DFT results

formula	space group	case	theory	remark	result
Tl₂Cu₃CrF₁₂	C2/m, #12	-	r²SCAN+U	-	net magnetic moment 0.06 μB/atom
V₂MnRu₅	I4/mmm, #139	Mössbauer hyperfine parameters of 99Ru	DFT-r2SCAN	-	mean isomer shift against Ru metal 0.10 mm/s
MgTiCu₂	P4/mmm, #123	-	DFT-r2SCAN	-	states at the Fermi level per eV per atom of its element (Ti 3d) 1.22; states at the Fermi level per eV per atom of its element (Cu 3d) 0.10
Rb₂Sb₃	Fmmm, #69	-	r²SCAN+rVV10	-	mean Bader charge (Rb) 0.75 e; mean Bader charge (Sb) -0.50 e
VCuGaAl	Pmmm, #47	-	DFT-r2SCAN	-	shear modulus 90.9 GPa; Young's modulus 227 GPa; Poisson ratio 0.25; density 6.57 g/cm³; hydrostatic bulk modulus 149 GPa; universal anisotropy index 0.12
NaPb₂SbBr₈	P2/m, #10	-	r²SCAN+rVV10	-	formation energy -1.00 eV/atom
YCu4Al8	I4/mmm	-	DFT-r2SCAN	-	electrons per atom (filled shells, Y 4d) 2.6; band centre from the Fermi level (filled shells, Y 4d) -2.81 eV; electrons per atom (filled shells, Cu 3d) 9.7; band centre from the Fermi level (filled shells, Cu 3d) -4.43 eV; electrons per atom (filled shells, Al 3p) 2.4; band centre from the Fermi level (filled shells, Al 3p) -4.45 eV
DyRu₂Ge₂	I4/mmm, #139	-	DFT-r2SCAN	-	formation energy -0.71 eV/atom
NiRh2Pt9	P4/mmm	-	DFT-r2SCAN	-	volume 14.8 Å³/atom
Na₃LuSi₂O₇	P6₃/m, #176	-	DFT-r2SCAN	-	field gradient Vzz (Si) 2.68 ×10²¹ V/m²; field gradient's asymmetry (Si) 0.31
ordered Sc₂Mg₀.₅Zn₀.₅Al	R3̄m, #166	-	DFT-r2SCAN	-	states at the Fermi level 0.63 per eV per atom
InZr2S4	P2/m	-	r²SCAN+rVV10	-	mean Bader charge (In) 0.70 e; mean Bader charge (Zr) 2.06 e; mean Bader charge (S) -1.21 e
Mn₂ZnN	R3m, #160	-	DFT-r2SCAN	-	nearest neighbours (Mn–N) 2.03 Å; nearest neighbours (Mn–Zn) 2.71 Å
NiTiF₆	R3̄, #148	-	r²SCAN+U	-	bulk modulus 23 GPa
LaMg₄In₂	P4₂/mnm, #136	-	DFT-r2SCAN	-	wavelength (dip in reflectance) 400 nm; reflectance (dip in reflectance) 57 %
Li₆AtBr₅	C2/m, #12	-	r²SCAN + SOC	-	valence spin splitting 0.00 meV; valence spin splitting coefficient α 0.00 eV Å; conduction spin splitting 0.00 meV; conduction spin splitting coefficient α 0.00 eV Å
MgAu6Zn5	Immm	-	DFT-r2SCAN	-	plasma frequency 8.22 eV; rms Fermi velocity 13.4 ×10⁵ m/s; resistivity times mean free path 10.0 ×10⁻¹⁶ Ω m²; lowest plasma frequency 7.80 eV; highest plasma frequency 8.48 eV; resistivity times mean free path along best axis 9.41 ×10⁻¹⁶ Ω m²
Na₂Pb₃ThS₆	C2/m, #12	-	r²SCAN+rVV10	-	electron mass (at 5° from a) 0.31 m_e; electron mass (along b) 0.36 m_e; electron mass (at 5° from the normal to the ab plane) 1.0 m_e
Ti4PdIn	P4/mmm	-	DFT-r2SCAN	-	reflectance (450 nm) 50 %; reflectance (550 nm) 56 %; reflectance (633 nm) 61 %; reflectance (650 nm) 61 %
Rb₂PbCr₂O₈	R3̄m, #166	-	r²SCAN + SOC	-	valence spin splitting 0.00 meV; valence spin splitting coefficient α 0.00 eV Å; conduction spin splitting 0.00 meV; conduction spin splitting coefficient α 0.00 eV Å
KCuCrF₆	Pnma, #62	-	r²SCAN+U	-	electrons per atom (filled shells, F 2p) 5.7; band centre from the valence band top (filled shells, F 2p) -3.76 eV
AgZn₄Ga₃	C2/m, #12	-	DFT-r2SCAN	-	unscreened plasma energy of free electrons 8.59 eV; least unscreened plasma energy over polarisations 7.50 eV; lowest plasmon 12.65 eV; plasmonic quality −ε1/ε2 at 633 nm 1.2; sunlight absorbed by an opaque piece 17 %; daylight through a 10 nm film 12 %
SnF₄ (stannic fluoride)	I4₁/a, #88	Mössbauer hyperfine parameters of 119Sn	DFT-r2SCAN	-	isomer shift against CaSnO3 or SnO2 (Sn) -0.37 mm/s; quadrupole splitting (Sn) -0.31 mm/s; field gradient Vzz (Sn) 3.72 ×10²¹ V/m²; field gradient's asymmetry (Sn) 0.00
AcCdIO6	P312	-	r²SCAN shifted to the HSE06 gap	-	refractive index at 589 nm (across c) 1.90; refractive index at 589 nm (along c) 1.87
MoFeGaC	P3̄m1, #164	-	DFT-r2SCAN	-	net magnetic moment 0.00 μB/atom
Rb2Cr3As3	Amm2	-	DFT-r2SCAN	metallic, and in good metals electrons carry most of the heat	bulk over shear modulus 1.54; longitudinal sound speed 3.59 km/s; transverse sound speed 2.12 km/s; mean sound speed 2.35 km/s; Debye temperature 237 K; minimum lattice thermal conductivity 0.50 W/(m K)
VCr₂Pd₉	P4/mmm, #123	-	DFT-r2SCAN	-	volume 14.7 Å³/atom
Li₃PaS₄	P2/c, #13	-	DFT-r2SCAN	-	formation energy -1.69 eV/atom
ScFe₄Ga₈	I4/mmm, #139	-	DFT-r2SCAN	-	shear modulus 59.6 GPa; Young's modulus 151 GPa; Poisson ratio 0.26; density 7.32 g/cm³; hydrostatic bulk modulus 106 GPa; universal anisotropy index 0.26
CoMnCrO₄	Imma, #74	-	DFT-HSE06	-	calculated least direct gap 3.00 eV
MgGa₅	C2/m, #12	-	DFT-r2SCAN	-	plasma frequency 9.45 eV; rms Fermi velocity 13.6 ×10⁵ m/s; resistivity times mean free path 7.79 ×10⁻¹⁶ Ω m²; lowest plasma frequency 9.10 eV; highest plasma frequency 10.11 eV; resistivity times mean free path along best axis 7.03 ×10⁻¹⁶ Ω m²
Sc₄ZrNi₂Bi	I4/mcm, #140	-	DFT-r2SCAN	-	field gradient Vzz (Bi) 21.8 ×10²¹ V/m²; field gradient's asymmetry (Bi) 0.00; quadrupole coupling size (Bi) 222 MHz; highest NQR line (Bi) 37.1 MHz